| compound | case | method | remark | result |
|---|---|---|---|---|
| isolated Mn adatom on monolayer MoS2 under 1.5% biaxial tensile strain | - | rev-vdW-DF2 | the same calculation in r2SCAN+rVV10 missed its lab check on barriers; assumes that the spin changes freely along the path; functionals disagree on its spin | surface migration energy by the hopping mechanism, easiest direction 0.532 eV |
| polar orthorhombic (Pca21) Hf0.5Zr0.5O2 with Ga on 3.12% of the cation sites and P on 3.12% of the cation sites | stress-free, one quasi-random Hf15Zr15GaPO64 cell, single domain, axis 1 the long one and 3 along the polarization as counted from fluorite | HSE06 hybrid DFT | not checked against measurements | elastic stiffness constant C44 81 GPa; elastic stiffness constant C55 60 GPa; elastic stiffness constant C66 101 GPa |
| initially bare Cu(111), then modified (added H: 27.3 per nm²) | recoil ejection of Cu from the surface, kick along the outward normal to the Cu atom, which has 9 Cu-Cu and 4 Cu-H bonds to the surface and lies 0.98 Å below the highest atom, 0.66 nm² cell at 0 K, one trajectory after a recoil of 6.027 eV, the departing fragment being the kicked atoms with any ligands that hung on them, less any that have broken away | r2SCAN molecular dynamics | may be off, as the trajectory didn't conserve energy well | KE_⊥ of the departing fragment at 104.25 fs 1.48 eV; KE_⊥ of the departing fragment at 129.84 fs 0.98 eV; KE_⊥ of the departing fragment at 161.63 fs 0.81 eV; KE_⊥ of the departing fragment at 194.51 fs 0.70 eV; KE_⊥ of the departing fragment at 229.21 fs 0.62 eV |
| AlN (aluminum nitride) | C_N-B_Al complex, charge 0, spin 1/2, about C1 symmetry, nucleus: Al with 3 N at 1.87 to 1.88 Å and 1 C at 2.10 Å, 2.1 Å from the atom with the most spin | PBEsol on HSE06 geometries | the isotropic part lacks core polarization | isotropic ²⁷Al HFCC 56.4 MHz; ²⁷Al dipolar hyperfine coupling b (A∥ = a_iso + 2b) 15.2 MHz |
| CH2C* dissociation into CH2* and C* on Rh(100) | - | harmonic transition-state theory on RPBE//rev-vdW-DF2 | further bonds break past the saddle | log10 of the rate constant of the forward reaction in s⁻¹ at 200 °C 1.0; log10 of the rate constant of the forward reaction in s⁻¹ at 300 °C 3.1; log10 of the rate constant of the forward reaction in s⁻¹ at 400 °C 4.7; log10 kb (s⁻¹ per site, unit coverages) at 300 °C 1.6 |
| gas-phase dissociative electron attachment e⁻ + CuF(hfac) → Cu(hfac) + F⁻ | hfac: hexafluoroacetylacetonato | PBE0-D3(BJ)//ωB97X-D3(BJ) | not checked against measurements | thermodynamic energy threshold E_thr at 0 K 0.50 eV |
| sinoite (disilicon dinitride oxide) | Cr_Si, charge +1, spin 1/2, about C1 symmetry, nucleus: Si with 1 O at 1.61 Å and 3 N at 1.71 to 1.75 Å, 3.12 Å from the atom with the most spin | DD-PBE0 on HSE06 geometries | - | net unpaired spin inside the atomic Voronoi polyhedron 0.007 electrons |
| the reaction NiCl2* → NiCl* + Cl* on Al/Ni-terminated NiAl(110) precovered with 22.4 Ni per nm² | 0.94 nm² cell | RPBE//rev-vdW-DF2 | this method puts whole depositions too far uphill; the surface itself rearranges; the layer rearranges into a higher form than its reference, and a lower one may exist; an adsorbed state may be short-lived; the layer rearranges into a lower form than its reference | ΔE of reaction with adsorbates at infinite separation -0.64 eV |